At the G0W0@ωB97X-D3(BJ)//ωB97X-D3(BJ) level, gaseous SiMe3(CH2Ph) (name: (benzyl)trimethylsilane) shows a vertical ionization energy from occupied level 7 (counted from the HOMO, degenerate levels as one) of 13.7 eV, a vertical ionization energy from occupied level 8 (counted from the HOMO, degenerate levels as one) of 14.2 eV, a vertical ionization energy from occupied level 9 (counted from the HOMO, degenerate levels as one) of 14.3 eV, a vertical ionization energy from occupied level 10 (counted from the HOMO, degenerate levels as one) of 14.5 eV, a vertical ionization energy from occupied level 11 (counted from the HOMO, degenerate levels as one) of 15.4 eV and a vertical ionization energy from occupied level 12 (counted from the HOMO, degenerate levels as one) of 15.6 eV.

At the DD-PBE0 on HSE06 geometries level, a Ge atom occupying an Al lattice site paired with a Ge atom occupying an Al lattice site (Ge_Al–Ge_Al) in alpha-Al2O3 (charge +1, spin 1/2, about C3 symmetry, nucleus: Ge with 3 O at 1.89 Å, part of the defect and with the most spin) (remark: this charge is never the stable one; the isotropic part lacks core polarization) shows an a_iso(⁷³Ge) of -1598 MHz and a b(⁷³Ge) (hyperfine tensor with A∥ = a + 2b) of -4.18 MHz.

At the r2SCAN ΔSCF on r2SCAN+rVV10 geometries level, a surface W atom (bonded to 10 W, and to N of the adsorbate; 0.1 Å above the adsorbate-free surface's top heavy atom) beside intact adsorbed NH3 on bare W(110) (coverage 0.88 per nm²) (remark: its lab check passed, but had no case like this) shows a W 4f7/2 binding energy (referenced to the Fermi level, calibrated to one measured line) of 31.34 eV, a W 4f7/2 BE shift from the substrate signal of -0.05 eV, a ΔBE_initial(W 4f7/2) vs. substrate peak of 0.14 eV and a final-state contribution to the W 4f7/2 core-level shift relative to the substrate peak of -0.19 eV.

According to r2SCAN, an O atom (bonded to 1 In and 2 Ga; 2.64 Å from the defect) at an O vacancy holding two H (charge +2; as one H on metal and a hydroxyl; the missing O was bonded to 2 In and 1 Ga; nearest metals Ga at 1.9 Å, In at 2.7 Å, Ga at 3.0 Å, Ga at 3.2 Å and In at 3.4 Å) in amorphous In-Ga oxide (In:Ga = 1:2) (remark: such values missed their lab check; a learned potential made the glass) has a ¹⁷O quadrupole coupling constant (C_Q) of 5.61 MHz and an electric field gradient asymmetry parameter of 0.69.

According to r2SCAN+rVV10, sphalerite-type Al0.75Sc0.25N with Zn and Zr occupying 8.33% and 8.33% of the cation sublattice, respectively (stress-free, one quasi-random Al28Sc12Zr4Zn4N48 cell) has a Bader charge of Al (average) of 2.48 e, a Bader charge of Sc (average) of 1.87 e, a Bader charge of Zn (average) of 1.05 e, a Bader charge of Zr (average) of 2.25 e and a Bader charge of N (average) of -2.19 e.

According to r2SCAN+rVV10, a 6-layer stack of WS2 in AbA CaC AbA BcB CaC AbA stacking (sites lettered from the bottom, anions in capitals) (remark: not checked against measurements) has a valence band edge E_v at the zone centre relative to the vacuum above the top surface of -5.408 eV, a contribution of layer 1 from the bottom to the valence band maximum of 0.00 %, a contribution of layer 2 from the bottom to the valence band maximum of 2 %, a contribution of layer 3 from the bottom to the valence band maximum of 12 %, a contribution of layer 4 from the bottom to the valence band maximum of 31 % and a contribution of layer 5 from the bottom to the valence band maximum of 40 %.

According to rev-vdW-DF2, the band of the antisymmetric Ti-N stretch of NH bonded to three Ti (mixed with the antisymmetric Ti-N stretch of N bonded to Mo and three Ti; 13 modes per cell) at the reacting site after the step N-H* + MoO2Cl2 → N-MoO2Cl* + HCl on TiN(111) terminated by a full monolayer of NH on the next-layer N sites (0.9 nm² cell) (remark: such values missed their lab check in r2SCAN+rVV10; an idealized termination; the product may have lower forms; less sure, as it couples to atoms that were held) has an intensity-weighted band centre (harmonic) of 431 cm-1.

According to rev-vdW-DF2, SiH2CH3 adsorbed on Ni-terminated δ-Ni2Si(100) (axes b < a < c) precovered with 5.7 Cl per nm² (1.05 nm² cell) (remark: this method missed its lab check on clean surfaces; the layer rearranges into a higher form than its reference, and a lower one may exist) has a formation energy w.r.t. CH4(g) + SiH4(g) + H2(g) of -1.12 eV and a ΔE_ads relative to the clean surface (positive = weaker adsorption) of 0.63 eV.

According to r2SCAN+rVV10, the band of the antisymmetric Si-C stretch of CH3 bonded to Si (mixed with the rock of CH3 bonded to Si; one mode per cell) at the reacting site before the step O-SiMe3* + GaMe3 → O-GaMe2* + SiMe4 (earlier: SiMe3(NMe2) binds at O-H and loses NMe2 as HNMe2) on OH-terminated α-cristobalite SiO2(101) with 4.9 single Si-OH groups per nm² (1.6 nm² cell) (remark: such values missed their lab check in r2SCAN+rVV10; less sure, as it couples to atoms that were held) has a harmonic wavenumber of 694 cm-1 and a harmonic frequency with H replaced by D of 558 cm-1.

At the ωB97M-V//PBE0-D3(BJ) level, the gas-phase reaction BBr3(py) → BBr3 + pyridine (py: pyridine) (remark: this method missed its lab check) shows a ΔG_r at 700 K and 1 bar of -4 kJ/mol.

According to r2SCAN+rVV10, the Wulff shape of monoclinic (P21/c) HfO2 (with water at a chemical potential of -1.0 eV from a free molecule's energy at 0 K, built from the faces (-101), (-111), (001), (010), (011), (100), (101), (110), (111)) (remark: not checked against measurements) has a percentage of surface area on (101) facets of 2 %.

At the ωB97M-V/C-PCM//B3LYP-D4 level, the aqueous GeH2(SiH3)-SiH3 + F⁻ reaction (Ge–Si cleavage, SiGe cluster model) (6 further explicit waters, etchant at 1 mol/L, direct path with no adduct) (remark: this method missed its lab check; rough, as its top isn't a saddle; ωB97M-V's barriers for Ge and SiGe are far above those from measured etch rates) shows a ΔG‡(25 °C, largest rise from reactants or any earlier minimum) of 166.5 kJ/mol and a log10 of the pseudo-first-order Eyring rate constant per bond in s⁻¹ at 25 °C and 1 mol/L etchant of -16.4.